Computed values

At the HSE06 with spin-orbit coupling where it matters, averaged at 300 K, over all directions level, Cu2ZnSiTe2Se2 (C2) shows an avg. m<sub>h</sub>* at the HSE06 level of 0.54 mₑ.